Simulation summary

SrGa2Sb2O7 (R32)
functional: DFT-r2SCAN
field gradient Vzz (Sr): -3.51 ×10²¹ V/m²
field gradient's asymmetry (Sr): 0.00
quadrupole coupling size (Sr): 25.8 MHz
highest NQR line (Sr): 4.31 MHz
field gradient Vzz (Ga): -0.65 ×10²¹ V/m²
field gradient's asymmetry (Ga): 0.00

CaTi2Al20 (Fd-3m)
functional: DFT-r2SCAN
field gradient Vzz (Ca): 0.00 ×10²¹ V/m²
field gradient Vzz (Ti): -3.03 ×10²¹ V/m²
field gradient's asymmetry (Ti): 0.00
quadrupole coupling size (Ti): 18.1 MHz
highest NQR line (Ti): 3.88 MHz

K3Bi2PuS6 (C2/m)
functional: r2SCAN+rVV10
field gradient Vzz (Bi): -2.22 ×10²¹ V/m²
field gradient's asymmetry (Bi): 0.01
quadrupole coupling size (Bi): 22.7 MHz
highest NQR line (Bi): 3.78 MHz

C13H12AlCl3N2 (P-1)
functional: r2SCAN+rVV10
field gradient Vzz (Al): -1.23 ×10²¹ V/m²
field gradient's asymmetry (Al): 0.81
quadrupole coupling size (Al): 4.35 MHz
highest NQR line (Al): 1.19 MHz

LaRu2Al2B (P4/mmm)
functional: DFT-r2SCAN
field gradient Vzz (La): -15.0 ×10²¹ V/m²
field gradient's asymmetry (La): 0.00
quadrupole coupling size (La): 74.6 MHz
highest NQR line (La): 16.0 MHz
field gradient Vzz (Ru): -5.60 ×10²¹ V/m²
field gradient's asymmetry (Ru): 0.62

Ca4Ag (I-42d)
functional: DFT-r2SCAN
field gradient Vzz (Ca): -1.72 ×10²¹ V/m²
field gradient's asymmetry (Ca): 0.47
quadrupole coupling size (Ca): 1.70 MHz
highest NQR line (Ca): 0.355 MHz
field gradient Vzz (Ag): -5.28 ×10²¹ V/m²
field gradient's asymmetry (Ag): 0.00

Ca2RhPt3Al4 (P-4m2)
functional: DFT-r2SCAN
field gradient Vzz (Ca): 0.82 ×10²¹ V/m²
field gradient's asymmetry (Ca): 0.08
quadrupole coupling size (Ca): 0.805 MHz
highest NQR line (Ca): 0.172 MHz
field gradient Vzz (Rh): 5.86 ×10²¹ V/m²
field gradient's asymmetry (Rh): 0.00

Nb2CrRu (P4/mmm)
functional: DFT-r2SCAN
field gradient Vzz (Nb): -0.39 ×10²¹ V/m²
field gradient's asymmetry (Nb): 0.00
quadrupole coupling size (Nb): 2.99 MHz
highest NQR line (Nb): 0.499 MHz
field gradient Vzz (Cr): 2.03 ×10²¹ V/m²
field gradient's asymmetry (Cr): 0.00

Sm2MnGa6 (Fm-3m)
functional: DFT-r2SCAN
field gradient Vzz (Sm): 0.00 ×10²¹ V/m²
field gradient Vzz (Mn): 0.00 ×10²¹ V/m²
field gradient Vzz (Ga): -1.22 ×10²¹ V/m²
field gradient's asymmetry (Ga): 0.00
quadrupole coupling size (Ga): 5.06 MHz
highest NQR line (Ga): 2.53 MHz

Cs2PbCd2Te4 (C2/m)
functional: r2SCAN+rVV10
field gradient Vzz (Cd): -5.93 ×10²¹ V/m²
field gradient's asymmetry (Cd): 0.50

Y2SnF8 (C2/m)
functional: DFT-r2SCAN
field gradient Vzz (Y): 5.50 ×10²¹ V/m²
field gradient's asymmetry (Y): 0.08
field gradient Vzz (Sn): 4.72 ×10²¹ V/m²
field gradient's asymmetry (Sn): 0.42

HfNiSi (Pnma)
functional: DFT-r2SCAN
field gradient Vzz (Hf): -10.6 ×10²¹ V/m²
field gradient's asymmetry (Hf): 0.17
quadrupole coupling size (Hf): 861 MHz
highest NQR line (Hf): 184 MHz
field gradient Vzz (Ni): 2.10 ×10²¹ V/m²
field gradient's asymmetry (Ni): 0.93